formula; symmetry; lab value; functional; ΔH_f [eV/atom]
KCu₂VSe₄; Ama2; -; PBE; -0.70
LiTaRu₂; Fm3̄m; -; r2SCAN; -0.21
TiFeB; P-62m; -; PBE; -0.70
Cm₃O₂Cl₅; P2₁/m; -; r2SCAN+rVV10; -3.00
PaGe₂Si; P4/mmm; -; r2SCAN; -0.37
EuPb₃; Pm3̄m; formation enthalpy = -0.4547 eV/atom (AuCu3 type, 298 K, DTA); PBE; -0.41
Y₂Ti₅AlGe₂; I4/mmm; -; PBE; -0.52
CeOBr₂; P6₃/mmc; -; r2SCAN+rVV10; -2.53
Ti₃NiB₂; Amm2; -; PBE; -0.66
HgBe₃CrCl₈; C2; -; r2SCAN+U; -1.39
IBr₂Cl₅; P1; -; rVV10; -0.23
Cs₁₂Ag₆F₁₉; P2₁/m; -; r2SCAN; -2.27
Eu₂ReC₃H; Immm; -; r2SCAN; 0.16
Ag₃O; P3̄1m; -; r2SCAN; -0.13
Cs₂ScIO₆; Fm3̄m; -; r2SCAN+rVV10; -1.66
brownmillerite Ca₂MnGaO₅; Ima2; -; r2SCAN+U; -2.69
calcium hexafluoroplumbate; Fm3̄m; -; r2SCAN0; -2.96
β-osmium tetraphosphide; -; -; r2SCAN+rVV10; -0.47
SrRh₄BiAs₂; P4/mmm; -; r2SCAN; -0.59
BaScS2Cl; Pnma; -; r2SCAN+rVV10; -2.48
ordered CsI₀.₅Br₀.₅; R3̄m; -; r2SCAN; -1.89
Li3WO3F3; P21/m; -; r2SCAN+rVV10; -2.77
Li2PdI4; I4/m; -; r2SCAN+rVV10; -0.82
CeZrSb; I4/mmm; -; r2SCAN; -0.89
TbPtGe; Imm2; -; PBE; -1.11
BeMnI; P3̄m1; -; r2SCAN+rVV10; -0.14
Cs2TiI4Br2; I4/mmm; -; r2SCAN+rVV10; -1.47
Pb2O3; P6322; Pb2O3 (P21/c): formation enthalpy = -491.7 kJ/mol (298 K); r2SCAN; -1.07
Ba2Y2Co4O11; P4/mmm; -; r2SCAN; -2.27
NaBaAs; P6̄2m; -; r2SCAN; -1.07
ThOs₂Si₂; I4/mmm; -; r2SCAN; -0.82
Y2Te3; P21/m; -; PBE; -1.39